orthorhombic Mn2SiON2 (No. 36) was studied in r2SCAN+rVV10, where its E_form equals -1.28 eV atom⁻¹.
Within r2SCAN+U, orthorhombic barium nickel fluoride (BaNiF4) (No. 36) is found to have a density of 5.16 g/cc.
Li4NbSe2Cl3 (P63/mmc) was studied in r2SCAN+rVV10, where its average volume per atom equals 16.9 Å³ per atom.
tetragonal rhodium manganese antimonide (Rh2MnSb) (No. 139) was studied in r2SCAN+rVV10, where its density equals 10.50 g/cc, its energy above the convex hull of competing phases equals 21 meV/atom, its cohesive energy equals 4.99 eV atom⁻¹ and its density of states at the Fermi energy equals 0.32 per eV per atom.
monoclinic CoLi2GeO4 (No. 7) was studied in r2SCAN+U, where its largest atom-resolved magnetic moment equals 2.50 μB, its saturation magnetization equals 0.00 T and its energy advantage of parallel spin alignment over the best alternative arrangement equals -2 meV per magnetic atom.
tetragonal sodium lithium gallium phosphide (NaLi2GaP2) (No. 115) was studied in r2SCAN+rVV10, where its total magnetic moment per atom equals 0.00 μB per atom.
Within r2SCAN+U, orthorhombic strontium scandium oxide (SrSc2O4) (No. 63) is found to have a total magnetic moment per atom of 0.00 μB per atom.
Within r2SCAN+U+rVV10, monoclinic silver iron chloride (AgFe2Cl7) (No. 15) is found to have a total magnetic moment per atom of 0.00 μB per atom.